Simulation summary

Crystal	Functional	Remark	E$_{segr}$ vs the same defect in bulk CuAl$_{2}$ (<0 = bound) [eV]
diffusion of the pair of substitutional Cl and a vacancy on Al sites along the (211) twin boundary in θ-CuAl2	RPBE	not checked against measurements	-0.51